Computed values

Formula & Space group & System & Functional & Remark & Result \\
\hline
the aqueous cleavage of the Si-C bond of SiF3-C(SiH3)3 (a cluster model of SiC or SiCO) by F⁻ & - & 3 further explicit waters, etchant at 1 mol/L, associative path & r2SCAN-D4/SMD//B3LYP-D4 & this method missed its lab check & Gibbs free energy of the product complex relative to the separated reactants at 25 °C -105.0 kJ/mol \\
freestanding (001)-oriented tetragonal Hf0.5Zr0.5O2 (P42/nmc) thin film with a thickness of 6 cation layers & - & indexed on a 3.6 × 3.6 × 5.2 Å cell, Hf and Zr in alternate planes, with 1 HF taken up on each face per 26 Å² cell & r2SCAN+rVV10 & not checked against measurements; the film left that phase as it relaxed, and what it became depends on the search; sensitive to the arrangement of H & mean Bader charge of the cations in cation layer 1 from the higher-vacuum-level face 2.66 e; mean Bader charge of the cations in cation layer 2 from the higher-vacuum-level face 2.66 e; mean Bader charge of the cations in cation layer 3 from the higher-vacuum-level face 2.66 e; mean Bader charge of the cations in cation layer 4 from the higher-vacuum-level face 2.66 e; mean Bader charge of the cations in cation layer 5 from the higher-vacuum-level face 2.66 e; mean Bader charge of the cations in cation layer 6 from the higher-vacuum-level face 2.67 e \\
cubic platinum dialuminide (PtAl2) & Fm-3m & freestanding [100]-oriented nanowire, 1.15 nm in diameter,, 36 atoms per repeat, as Al24Pt12 & PBEsol on rescaled r2SCAN geometries & partly reconstructed from the ideal cut & density of states at the Fermi level 0.287 states/(eV atom) \\
NH2/H-terminated GaN(10-10) (one NH2 on each surface Ga, one H on each surface N) & - & band of the Ga-N stretch of NH2 bonded to Ga (one mode per cell) at the reacting site after the step N-H* + SiMe3(NMe2) → N-SiMe3* + HNMe2, 1.0 nm² cell & rev-vdW-DF2 & the product may have lower forms & band position (harmonic approximation) 569 cm⁻¹ \\